Calculated properties

Formula; Case; Functional; Remark; Distance from the attacked Ge to the leaving O [Å]; Distance from the attacked Ge to the molecule's F [Å]; Distance from the molecule's F to the transferred H [Å]; Distance from the leaving O to the transferred H [Å]
GeO2 glass; reaction Ge-O + HF → Ge-F + H-O of one molecule with one Ge-O bond, single site picked for low TS energy, d(Ge–O) = 1.73 Å, attacked Ge coordination 4 O, leaving O coordination 2 Ge, ∠Ge–O–Ge = 130°, results for the product; r²SCAN+rVV10; "a learned potential made the glass; other bonds change too; the attacked bond doesn't fully break"; 1.84; 2.15; 2.09; 1.00